Q: What does DFT (r2SCAN) give for S substituting for W at the coincidence interface of tetragonal WSi2(110) with Ti-terminated TiN(111) (interfacial solute density of one atom per 0.71 nm², 4:9 surface cells in coincidence at 0.2°, TiN side strained by 1.2% and 0.4%) (remark: not checked against measurements; an idealized interface, with no sites tried inside the TiN; the conductor would break within itself first)?
A: The segregation energy at the TiN fracture surface relative to substitutional solute in bulk WSi2 (negative if favourable) is -7.82 eV.

Task: estimate the DFT (r2SCAN) result for S substituting for Si at the coincidence interface of tetragonal WSi2(110) with Si-terminated 3C-SiC(111) (interfacial solute density of one atom per 0.71 nm², 4:9 surface cells in coincidence at 0.2°, SiC side strained by -1.7% and -2.5%) (remark: not checked against measurements; an idealized interface, with no sites tried inside the SiC).
Answer: substitutional-solute segregation energy to the WSi2 fracture surface from bulk WSi2 (negative for favorable segregation) -3.14 eV

Q: What does DFT (r2SCAN) give for Cl on the Si site at the coincidence interface between tetragonal WSi2(110) and Ta-terminated TaN(0001) in the WC structure (interfacial solute density of one atom per 0.71 nm², 4:9 surface cells in coincidence at 0.2°, TaN side strained by 3.1% and 2.3%) (remark: not checked against measurements; an idealized interface, with no sites tried inside the TaN; the host has moments that may be an artifact; the conductor would break within itself first)?
A: The segregation energy at the TaN fracture surface relative to substitutional solute in bulk WSi2 (negative if favourable) is -6.84 eV.